Simulation summary

| Compound | Symmetry | experimental value | Theory | Result |
|---|---|---|---|---|
| MoO₄Sr | P2₁/c | MoO4Sr (tetragonal, I41/a): thermal conductivity = 4.2 W/(m K) (single crystal, along c, 300 K) | Boltzmann equation in r2SCAN+U | fraction of the lattice thermal conductivity from wave-like tunneling at room temperature in r2SCAN with a Hubbard U correction 46 %; ratio of maximum to minimum directional lattice thermal conductivity at room temperature from the Boltzmann transport equation with r2SCAN+U 1.12; lowest directional κ_L at room temperature (r2SCAN+U, phonon BTE) 0.94 W/(m K); mean fractional phonon linewidth ⟨Γ/ω⟩ at room temperature from r²SCAN+U 6.8 %; directionally averaged κ_L at room temperature (BTE, r2SCAN+U) 1.01 W/(m K) |
| CoFe3(PO4)4 | Pm | - | Boltzmann equation in r2SCAN+U | fraction of the lattice thermal conductivity from wave-like tunneling at room temperature in r2SCAN with a Hubbard U correction 5 %; mean fractional phonon linewidth ⟨Γ/ω⟩ at room temperature from r²SCAN+U 1.8 % |
| Ca₂CuNi₂O₁₂V₃ | Iba2 | - | Boltzmann equation in r2SCAN+U | fraction of the lattice thermal conductivity from wave-like tunneling at room temperature in r2SCAN with a Hubbard U correction 40 %; mean fractional phonon linewidth ⟨Γ/ω⟩ at room temperature from r²SCAN+U 2.7 % |
| Mn₂NaO₁₂Pb₂V₃ | I4̄2d | - | Boltzmann equation in r2SCAN+U | fraction of the lattice thermal conductivity from wave-like tunneling at room temperature in r2SCAN with a Hubbard U correction 59 %; mean fractional phonon linewidth ⟨Γ/ω⟩ at room temperature from r²SCAN+U 5.0 % |
| CuMoO₄-III | - | - | Boltzmann equation in r2SCAN+U | fraction of the lattice thermal conductivity from wave-like tunneling at room temperature in r2SCAN with a Hubbard U correction 7 %; mean fractional phonon linewidth ⟨Γ/ω⟩ at room temperature from r²SCAN+U 2.2 % |